Simulation summary

* clean (0001) facet of Ru, reaction [C4H9S]* + SiH(NMe2)3 → NMe2* + [C4H9S]SiH(NMe2)2 (SiH(NMe2)3 = tris(dimethylamino)silane) at a full inhibitor layer of butanethiol (bound by BuSH → C4H9S* + ½ H2; 5.7 per nm²), 1.57 nm² cell: rev-vdW-DF2//r2SCAN+rVV10 (remark: not checked against measurements; from a constrained structure, not a true saddle) apparent barrier (transition state vs. separated reactants) 6.13 eV, E_TS − E_IS, with the adsorbed state as initial state (IS) 6.59 eV
* clean (111) facet of Cu, reaction Cu-[C4H11Si]* + HfCl4 → Cu-HfCl3* + [C4H11Si]Cl at a full inhibitor layer of butylsilane (bound by SiH3(nBu) → SiC4H11* + ½ H2; 6.1 per nm²), less one molecule per cell,, 1.48 nm² cell: rev-vdW-DF2//r2SCAN+rVV10 (remark: not checked against measurements; from a constrained structure, not a true saddle) apparent barrier (transition state vs. separated reactants) 2.05 eV, E_TS − E_IS, with the adsorbed state as initial state (IS) 2.46 eV
* amorphous HfO2 with 6.7 OH/nm², reaction O-H* + Hf(NO3)4 → O-Hf(NO3)3* + HNO3 at a full inhibitor layer of butanethiol (bound by BuSH + OH* → C4H9S* + H2O; 3.3 per nm²), less one molecule per cell,, 1.19 nm² cell: HSE06-D3(BJ)//r2SCAN+rVV10 (remark: not checked against measurements; a higher saddle may lie on the way; an unconfirmed saddle; one patch of a glass that a learned potential made) apparent barrier (transition state vs. separated reactants) -1.25 eV, E_TS − E_IS, with the adsorbed state as initial state (IS) 0.38 eV, shift of the transition-state energy by the inhibitor, inhibited less uninhibited surface, each at its best site 0.24 eV
* amorphous SiO2 with 4.1 OH per nm², reaction O-H* + Ru(EtCp)2 → O-Ru(EtCp)* + EtCpH (Ru(EtCp)2 = bis(ethylcyclopentadienyl)ruthenium) at a full inhibitor layer of (dimethylamino)dimethyl(3,3,3-trifluoropropyl)silane (bound by SiMe2(C2H4CF3)(NMe2) + H* → SiC5H10F3* + C2H7N; 2.1 per nm²), 1.45 nm² cell: ωB97M-V//r2SCAN+rVV10 (remark: not checked against measurements; an unconfirmed saddle; one patch of a glass that a learned potential made; the slab has a lower form) apparent barrier (transition state vs. separated reactants) 2.11 eV, E_TS − E_IS, with the adsorbed state as initial state (IS) 3.05 eV
* bare TiN(100) surface, reaction [C2H4S2]H* + MoO2Cl2 → [C2H4S2]MoO2Cl* + HCl at a full inhibitor layer of 1,2-ethanedithiol (bound by ethanedithiol → C2H5S2* + ½ H2; 3.4 per nm²), 1.78 nm² cell: r2SCAN+rVV10 (remark: not checked against measurements; a higher saddle may lie on the way; an unconfirmed saddle; the reference layer relaxed to a lower form) apparent barrier (transition state vs. separated reactants) -1.45 eV, E_TS − E_IS, with the adsorbed state as initial state (IS) 0.83 eV
* clean (110) facet of W, reaction [C2H5O]* + Mo(cht)(CO)3 → [C2H5O]Mo(cht)(CO)2* + CO (Mo(cht)(CO)3 = tricarbonyl(cycloheptatriene)molybdenum) at a full inhibitor layer of ethanol (bound by EtOH → C2H5O* + ½ H2; 6.7 per nm²), less one molecule per cell,, 1.48 nm² cell: optB88-vdW//r2SCAN+rVV10 (remark: not checked against measurements; from a constrained structure, not a true saddle; other bonds change too; the reference layer relaxed to a lower form; the top is only an upper limit; the top may be a constrained point on the way into the layer) apparent barrier (transition state vs. separated reactants) 1.31 eV
* bare Ir(111), reaction Ru(EtCp)2 → C14H17Ru* + H* (by C-H scission; Ru(EtCp)2 = bis(ethylcyclopentadienyl)ruthenium), 1.02 nm² cell: r2SCAN+rVV10 (remark: this method missed its lab check on barriers; a higher saddle may lie on the way; crowded by its periodic images) apparent barrier (transition state vs. separated reactants) -2.14 eV
* amorphous Al2O3 with 7.2 OH/nm², reaction O-[C3H9Si]* + MoO2(acac)2 → O-MoO(acac)2(O[C3H9Si])* (MoO2(acac)2 = bis(acetylacetonato)dioxomolybdenum) at a full inhibitor layer of (dimethylamino)trimethylsilane (bound by SiMe3(NMe2) + H* → SiC3H9* + C2H7N; 2.7 per nm²), 1.11 nm² cell: rev-vdW-DF2//r2SCAN+rVV10 (remark: not checked against measurements; one patch of a glass that a learned potential made; the slab has a lower form) apparent barrier (transition state vs. separated reactants) 1.13 eV, E_TS − E_IS, with the adsorbed state as initial state (IS) 1.88 eV, adsorbed-product state energy with respect to the isolated reactants 0.46 eV
* bare Mo(110), reaction MoO2Cl2 → MoOCl2* + O* at a full inhibitor layer of octylphosphonic acid (bound by OctPO3H2 → PC8H18O3* + ½ H2; 5.9 per nm²), 1.54 nm² cell: optB88-vdW//r2SCAN+rVV10 (remark: not checked against measurements; a structure isn't fully relaxed; from a constrained structure, not a true saddle; the inhibitors move aside, over an unknown barrier) apparent barrier (transition state vs. separated reactants) 3.89 eV, E_TS − E_IS, with the adsorbed state as initial state (IS) 4.54 eV, shift of the transition-state energy by the inhibitor, inhibited less uninhibited surface, each at its best site 8.52 eV
* amorphous InGaZnO4 with 6.9 OH/nm², reaction O-H* + MoF6 → O-MoF5* + HF (with that O pulled off the surface in the product's settled form), 1.16 nm² cell: HSE06-D3(BJ)//r2SCAN+rVV10 (remark: r2SCAN+rVV10 missed its lab check on barriers; one patch of a glass that a learned potential made; other bonds change too; the slab has a lower form) apparent barrier (transition state vs. separated reactants) -1.24 eV
* Si0.5Ge0.5(100) whose mixed Si-Ge dimers bear OH on Si and H on Ge, on alternating sides of the row, reaction O-H* + MoO2Cl2 → O-MoO2Cl* + HCl, 1.22 nm² cell: HSE06-D3(BJ)//r2SCAN+rVV10 (remark: r2SCAN+rVV10 missed its lab check on barriers; one random arrangement of the alloy) apparent barrier (transition state vs. separated reactants) -0.34 eV
* disordered RuO2/Ru(0001) with 3.8 OH nm⁻², a stand-in for ruthenium's native oxide, reaction [C4H9S]* + HfCl4 → Cl* + [C4H9S]HfCl3 at a full inhibitor layer of butanethiol (bound by BuSH + OH* → C4H9S* + H2O; 3.8 per nm²), less one molecule per cell,, 1.57 nm² cell: rev-vdW-DF2//r2SCAN+rVV10 (remark: not checked against measurements; from a constrained structure, not a true saddle; its electronic state is in doubt; one patch of a glass that a learned potential made; the reference layer relaxed to a lower form) apparent barrier (transition state vs. separated reactants) -0.81 eV, E_TS − E_IS, with the adsorbed state as initial state (IS) 0.60 eV
* amorphous MoO3 with 4.1 × 10¹⁴ OH/cm² (model of Mo native oxide), reaction [C6H5N]H* + Ru(EtCp)2 → [C6H5N]Ru(EtCp)* + EtCpH (Ru(EtCp)2 = bis(ethylcyclopentadienyl)ruthenium) at a full inhibitor layer of aniline (bound by aniline + OH* → C6H6N* + H2O; 2.7 per nm²), less one molecule per cell,, 1.46 nm² cell: r2SCAN+rVV10 (remark: not checked against measurements; one patch of a glass that a learned potential made) apparent barrier (transition state vs. separated reactants) 1.41 eV, E_TS − E_IS, with the adsorbed state as initial state (IS) 2.38 eV, adsorbed-product state energy with respect to the isolated reactants 0.44 eV